Computed values

Compound  Space group  Case  Method  Remark  Result
monoclinic Ga<sub>2</sub>O<sub>3</sub>  -  Ti<sub>Ga</sub>–V<sub>O</sub>, CN(Ga site) = 6 O at 2.00 Å on average, CN(O site) = 4 Ga at 2.01 Å on average, total moment 1 μ_B in the +2 charge state and 0 μ_B in the +1 charge state, using the metastable structure of the +1 charge state  HISS  one charge is never the lowest (negative U); it has rearranged away from the named sites; the pair isn't bound at some charges  mass-weighted lattice relaxation ΔQ between the +2 and +1 charge states 12.10 amu^½ Å; maximum atomic displacement between charge states +2 and +1 1.34 angstrom
sinoite (Si<sub>2</sub>N<sub>2</sub>O)  -  point defect Mn<sub>Si</sub>, charge -1, spin 2, about C1 symmetry, nucleus: O with 1 Si at 1.60 Å and 1 Mn at 1.81 Å, 1.81 Å from the atom with the most spin  PBEsol on HSE06 geometries  -  ¹⁷O isotropic hyperfine coupling constant -1.15 MHz; A<sub>dip</sub>(¹⁷O) (A∥ = A<sub>iso</sub> + 2A_dip) 2.70 MHz; C<sub>Q</sub>(¹⁷O) -3.23 MHz; spin density integrated over the atom's Voronoi cell 0.108 electrons
dissociation of adsorbed AlH(CH<sub>3</sub>) into adsorbed AlH and CH<sub>3</sub> on the Al-terminated (110) surface of D0₂₃ ZrAl<sub>3</sub>  -  -  optB88-vdW//rev-vdW-DF2  this method puts whole depositions too far uphill  surface reaction energy ΔE, each adsorbate in its own cell 0.39 eV
hydroxylated (111) surface of MgO with a bridging OH coverage of 13.1 nm⁻²  -  Cl atom (bonded to Zr; accepting an H bond from O; one of 4 alike) of intact adsorbed ZrCl4, adsorbate coverage of 1.09 per nm²  PBEsol ΔSCF on r²SCAN+rVV10 geometries  not checked against measurements  E<sub>B</sub>(Cl 2p3/2) − E<sub>B</sub>(Cl 2p3/2, Cl bonded to Zr in ZrCl<sub>4</sub> gas) -5.24 eV
aminated monoclinic HfO<sub>2</sub>(001) bearing 3.8 μ-NH<sub>2</sub> and 3.8 μ-OH per nm²  -  band of the O-H stretch of hydrogen-bonded OH bonded to two Hf (3 modes per cell) at the reacting site before the step N-H* + HfCl4 → N-HfCl3* + HCl, in-plane cell area of 1.1 nm²  rev-vdW-DF2  not checked against measurements  absolute IR intensity A per cell (E-field perpendicular to the surface) 3.7 km/mol
beta-Si3N4  P63/m  Ge on Si's site next to P on Si's site, charge 0, spin 1/2, about C1 symmetry, nucleus: Ge with 4 N at 1.86 to 2.02 Å, part of the defect and with the most spin  r²SCAN on HSE06 geometries  this charge is never the stable one  ⁷³Ge quadrupolar coupling constant 28.7 MHz; spin density integrated over the atom's Voronoi cell 0.370 electrons
4H-SiC(0001) with each top Si singly capped by H, 9.2 H per nm² of which are replaced by Cl  -  removal of one surface atom as SiCl(g), surface area of 0.98 nm² per cell  rev-vdW-DF2//r²SCAN+rVV10  not checked against measurements; a rebuilt layer, which a real surface needn't reach; an upper bound; on the hexagonally stacked one of this polytype's two terraces  removal energy at the easiest site found, with any ligands taken from the surface 8.20 eV
Ru(0001), with a quarter layer of O in hcp hollows (2×2)  -  C atom (bonded to 3 H and C; one of 3 alike) of intact adsorbed (3-aminopropyl)triethoxysilane, coverage 0.57 per nm²  r²SCAN on r²SCAN+rVV10 geometries  the hole is probably overscreened in this small cell; a charge-transfer final state, so the main line may lie higher  final-state Bader charge of C, including the core-hole charge -1.15 e; number of electrons gained by the adsorbate on core-hole formation from Bader analysis, which overestimates the charge transfer 0.48
the reactant complex of the gas-phase ligand exchange ReF6 + AlCl3 → ReClF5 + AlCl2F  -  doublet  ωB97M-V//ωB97X-D3(BJ)  not checked against measurements; strong spin-orbit coupling is left out  298 K enthalpy referenced to the isolated reactants -45.4 kJ mol⁻¹
gaseous La(SiH3)3  -  name: tris(silyl)lanthanum  binary-encounter-Bethe (BEB) theory on G0W0 levels//ωB97X-D3(BJ)  not checked against measurements  Maxwellian electron-impact ionization rate coefficient at T<sub>e</sub> = 2 eV 1.7e-15 m³/s; Maxwellian electron-impact ionization rate coefficient at T<sub>e</sub> = 3 eV 1e-14 m³/s; Maxwellian electron-impact ionization rate coefficient at T<sub>e</sub> = 5 eV 5.1e-14 m³/s; Maxwellian electron-impact ionization rate coefficient at T<sub>e</sub> = 10 eV 2.1e-13 m³/s
aqueous Ga(OH)<sub>2</sub>(H<sub>2</sub>O)-AsH<sub>2</sub> + H<sub>3</sub>PO<sub>4</sub> reaction (Ga–As cleavage, GaAs cluster model)  -  1 M etchant, 6 more waters treated explicitly, bond from the metal to the incoming group forms first  PBE0-D3(BJ)/SMD//B3LYP-D4  this method missed its lab check; in ωB97M-V/SMD it lies below a neighboring minimum, so is no barrier from that side; the vibrations don't confirm a saddle; includes the metal's uptake of water; the metal may hold too few waters  G(TS3, Ga-As breaking) − ΣG(isolated reactants) at 25 °C 1.9 kJ mol⁻¹
C on Se's site beside a vacancy of Se in the same plane in free-standing monolayer 2H-MoSe2  -  -  dielectric-dependent range-separated hybrid r²SCAN  the defect holds the carrier little better than the perfect sheet does; a charge is only barely stable; such values missed their lab check  double acceptor level (-1/-2) above E<sub>v</sub> 2.33 eV; double acceptor level (-1/-2) below E<sub>c</sub> 0.10 eV; defect level ε(-1/-2) with respect to the vacuum level -3.65 eV
Ta<sub>2</sub>O<sub>5</sub> (amorphous)  -  reaction Ta-O + HBr → Ta-Br + H-O of one molecule with one Ta-O bond, mean of representative bonds, n = 3  r²SCAN+rVV10  this method missed its lab check on reaction energies; a learned potential made the glass; the search is unsure in glasses with a metal; many such bonds gave no path; at some sites the attacked bond doesn't fully break; at some sites the search may have missed a lower form; at some sites it includes a lasting rearrangement of the glass  energy of reaction from the separated gas molecule and glass, negative when energetically favored 1.67 eV
In-Zn-O in the amorphous phase (In:Zn at. ratio 2:1)  -  O atom (bonded to 2 In and 1 Zn; 2.61 Å from the defect) at an O vacancy with one H 3.8 Å away (charge -1; as H on metal; the missing O was bonded to 3 In and 1 Zn; the metals nearest to the vacant site are Zn at 1.8 Å, In at 1.8 Å, In at 2.2 Å, Zn at 2.9 Å and In at 3.2 Å)  r2SCAN  not checked against measurements; a learned potential made the glass; it may ionize in a larger cell; metals trap two of the electrons, and in HSE06 such forms are almost never as stable as charge +1; without the cell's charged background, about 0.2 eV higher per unit of positive charge; with the core hole its sign may differ  initial-state O 1s core-level binding energy shift relative to the O average in the defect-free film -0.25 eV; O 1s binding energy shift in the initial-state approximation, relative to the same atom without the defect 0.10 eV
bare Cu(111)  -  Ti atom (in C4H12N2Ti; bonded to 2 N, and to 4 Cu of the surface) of the adsorbed product of the step Ti(NMe2)3* → Ti(NMe2)2* + NMe2* (earlier: Ti(NMe2)4 dissociates at its bond to NMe2), coverage 1.14 per nm²  PBEsol ΔSCF on r²SCAN+rVV10 geometries  its lab check passed, but had no case like this; its calibration, in a metal, may not carry over; the product may have lower forms; less sure for a transition metal in a compound  E<sub>B</sub>(Ti 2p3/2) (E<sub>F</sub> = 0, calibrated to one experimental line) 454.72 eV
reaction Al(CH3CH(CH2)CH3)3Cl* → Al(CH3CH(CH2)CH3)2Cl* + CH3CH(CH2)CH3* on Al/Cu-terminated η2-CuAl(001) (axes b < c < a)  -  -  rev-vdW-DF2  this method puts whole depositions too far uphill  surface reaction energy ΔE, each adsorbate in its own cell -0.84 eV
surface reaction SiHCl<sub>3</sub>_ad → SiHCl<sub>2</sub>_ad + Cl_ad on Si-terminated MoSi<sub>2</sub>(112) (tetragonal phase) in the presence of 19.4 coadsorbed Mo per nm²  -  in-plane cell area 1.24 nm²  r²SCAN+rVV10//rev-vdW-DF2  the same calculation in rev-vdW-DF2 missed its lab check on clean surfaces' barriers; no saddle was found on the path; further bonds break past the saddle  peak energy of the proposed reaction pathway with respect to the gaseous reactant -1.06 eV
wurtzite AlN  -  point defect Ni<sub>Al</sub>, 1 × 10²⁰ cm⁻³ defects in the -2 charge state, 1 unpaired electron each, excluding scattering by free carriers  PBEsol (partly with r²SCAN force constants) + T-matrix and Boltzmann transport  the same calculation in r2SCAN missed its lab check on dopants that give free carriers; the defect's scattering is probably a little low; leaves out scattering by the defect's spin or reorientation; sensitive to a small gap between the defect's levels  in-plane (⊥ c) lattice thermal conductivity at 300 K 115 W/(m K); κ<sub>ph</sub>(300 K) along c 112 W/(m K)
fluorinated w-ZnO(0001) bearing 5.6 bridging F per nm²  -  etch step *ZnF + *O + HF(g) + H2O(g) → *ZnF-F + *O-H + H2O(g), where F is shared with Zn and Zn (HF splitting its H-F bond over ZnF and O, with H2O as the proton's relay), reactant geometry around one O of the site: r(O-Zn) = 1.94, 2.01, 2.04, 2.05 Å, in-plane cell area 1.08 nm²  r²SCAN+rVV10  the polar slab has an unscreened field  dipole moment change Δμ<sub>z</sub> per cell (z pointing out of the surface, after minus before the step, any volatile product removed) -0.06 e Å
NbB2  P6/mmm  Mn migration by the vacancy mechanism, on Nb's site, paired with a vacancy of Nb  r2SCAN  this method missed its lab check; the ideal crystal is unstable in this method; an upper bound  activation energy of diffusion at a fixed vacancy concentration 5.38 eV
ZrF<sub>4</sub>(100) in the β phase  -  ligand transfer F* + SiCl3(CH3) → Cl* + SiFCl2(CH3), which hands Cl to a top Zr atom (originally bonded to 6 F), surface area of 1.54 nm² per cell  transition-state theory on rev-vdW-DF2//r²SCAN+rVV10  r2SCAN+rVV10 missed its lab check on barriers  log10 of the rate per vacant site in s⁻¹ for barrier crossing from the gas phase, 1 Torr and 150 °C -4.9; log10 of the rate per vacant site in s⁻¹ for barrier crossing from the gas phase, 1 Torr and 250 °C -4.0; log10 of the rate per vacant site in s⁻¹ for barrier crossing from the gas phase, 1 Torr and 350 °C -3.4; common logarithm of the elementary-step rate constant in s⁻¹ at 150 °C, referenced to the adsorbed state 2.1; common logarithm of the elementary-step rate constant in s⁻¹ at 250 °C, referenced to the adsorbed state 4.0; common logarithm of the elementary-step rate constant in s⁻¹ at 350 °C, referenced to the adsorbed state 5.2
hafnium zirconium oxide HfZrO<sub>4</sub>  Pc  C<sub>O</sub>–Sr<sub>Hf</sub>, polar orthorhombic phase, Hf and Zr in alternate (001) planes, charge -2, on the O site with 2 Hf at 2.12 to 2.24 Å and 2 Zr at 2.15 to 2.26 Å, atom: C with 1 O at 1.56 Å, 2 Zr at 2.10 to 2.32 Å, 1 Hf at 2.11 Å and 1 Sr at 2.54 Å, part of the defect  r²SCAN ΔSCF  such values missed their lab check  C 1s core-level shift with respect to C_O in the -2 charge state 2.27 eV; initial-state term of ΔE<sub>B</sub>(C 1s) (reference: C on the O site, defect charge -2) 1.97 eV; final-state contribution to the C 1s core-level shift relative to C on the O site in charge state -2 0.30 eV
silicon-rich hydrogenated amorphous silicon nitride (SiN:H) with 13% H (modelled as Si52N56H16)  -  reaction Si-N + HCl → Si-Cl + H-N of one molecule with one Si-N bond, at one 1.76 Å bond picked for a low product, with the attacked Si bonded to 1 H, 2 N and 1 Si, and the leaving N to 3 Si at angles of 119° and 125° to the bond, in the product  r²SCAN+rVV10  the glass is a bond-switching model  distance between the attacked Si and the leaving N 2.37 angstrom; internuclear distance r between the attacked silicon and the chlorine of the attacking molecule 2.13 angstrom; Cl–H distance (Cl from the molecule, H the transferred atom) 2.57 angstrom; N···H distance (leaving atom to transferred atom) 1.03 angstrom
amorphous In-Ga oxide (In:Ga = 2:1)  -  O atom (bonded to 1 In and 3 Ga; to 1 In and 2 Ga without the defect; 2.85 Å from the defect) at interstitial H (charge -1; as H on metal; nearest metals Ga at 1.5 Å, In at 2.5 Å, Ga at 2.6 Å, Ga at 3.1 Å and In at 3.4 Å)  HSE06 on r²SCAN geometries  such values missed their lab check; a learned potential made the glass; usually not the lowest form at this charge; includes a lasting rearrangement of the glass  electric quadrupole coupling constant C_Q of the O-17 nucleus 3.90 MHz
Co adatom on Nb(100)  -  -  transition-state theory on r²SCAN+rVV10  this method missed its lab check on barriers  hop frequency per pathway in the easiest direction at 25 °C 0.00019 s⁻¹; hop frequency per pathway in the easiest direction at 100 °C 0.34 s⁻¹; hop frequency per pathway in the easiest direction at 250 °C 1800 s⁻¹; hop frequency per pathway in the easiest direction at 400 °C 200000 s⁻¹
plasma-free, thermal ALD of Ni<sub>2</sub>Al<sub>3</sub> on its own Al-terminated (10-11) face, dosing nickelocene before Al(CH<sub>3</sub>)<sub>3</sub>  -  doses: 10 Pa for 2 s then 100 Pa for 10 s, with 5 s purges  a mean-field microkinetic model on RPBE//rev-vdW-DF2 (worse than guessing on published processes)  this model missed its lab check; the model has no sink for the precursor's carbon, so any that stays limits growth; no growth of Ni2Al3; that may be false, as this functional puts deposition too far uphill  net GPC (Al, 100 °C) 0.00 atoms/nm²; net GPC (Ni, 100 °C) 0.00 atoms/nm²
gas-phase silylation Ti(N(CH3)2)2Cl2 + Si2H6 → Ti(N(CH3)2)2(SiH3)Cl + SiH3Cl  -  -  PBE0-D3(BJ)//ωB97X-D3(BJ)  not checked against measurements  singlet TS enthalpy relative to isolated reactants (T = 298 K) 150.8 kJ mol⁻¹
amorphous oxide with a metal composition of In:Ga:Zn = 3:1:1  -  O atom (bonded to 3 In and 1 Ga; 3.92 Å from the defect) at an O vacancy with one H 3.6 Å away (charge -1; as H on metal; the missing O was bonded to 3 In; the metals nearest to the vacant site are Ga at 1.7 Å, In at 1.7 Å, In at 2.3 Å, In at 3.1 Å and In at 3.1 Å)  r2SCAN  not checked against measurements; a learned potential made the glass; it may ionize in a larger cell; metals trap two of the electrons, and in HSE06 such forms are almost never as stable as charge +1; without the cell's charged background, about 0.2 eV higher per unit of positive charge; with the core hole its sign may differ  initial-state O 1s core-level binding energy shift relative to the O average in the defect-free film -0.14 eV; O 1s binding energy shift in the initial-state approximation, relative to the same atom without the defect 0.14 eV
baddeleyite (ZrO<sub>2</sub>)  -  Ge<sub>Zr</sub>–Ta<sub>Zr</sub>, charge 0, spin 1/2, about C1 symmetry, nucleus: O with 1 Ge at 1.84 Å and 2 Zr at 2.12 to 2.16 Å, 1.84 Å from the atom with the most spin  HSE06  this charge is never the stable one  site-projected net spin of p character (PAW sphere) 0.064 electrons
the reaction Ir(cyclo[CCHCHCHCH])* → Ir* + cyclo[CCHCHCHCH]* on Ir(100)  -  -  r²SCAN+rVV10//rev-vdW-DF2  this method puts whole depositions too far uphill; an adsorbate's ring lies on the surface, and has nearly left its metal  surface reaction energy ΔE, each adsorbate in its own cell 0.31 eV
amorphous Ga-Zn oxide (Ga:Zn = 1:2)  -  Zn atom (bonded to 4 O; 3.91 Å from the defect) at interstitial H (charge -1; as a hydroxyl; nearest metals Zn at 2.4 Å, Zn at 2.5 Å, Zn at 2.6 Å, Zn at 2.6 Å and Ga at 3.2 Å)  r2SCAN  such values missed their lab check; a learned potential made the glass; metals trap two of the electrons, and in HSE06 such forms are almost never as stable as charge +1; includes a lasting rearrangement of the glass  C_Q(⁶⁷Zn) 25.4 MHz; electric field gradient asymmetry parameter 0.32
low-cristobalite SiO<sub>2</sub> (101) facet terminated by single silanols at 4.9/nm²  -  O atom (in C9H22O4V; bonded to C and V; one of 3 alike) of the adsorbed product of the step O-H* + VO(OiPr)3 → O-V(OH)(OiPr)3*, adsorbate coverage of 0.61 per nm²  HSE06 ΔSCF on r²SCAN+rVV10 geometries  its lab check passed, but had no case like this; the product may have lower forms  binding energy E<sub>b</sub> of the oxygen 1s level with respect to the vacuum level of the surface without adsorbates (calibrated to one measured line) 537.27 eV; XPS chemical shift of O 1s from the substrate component -0.68 eV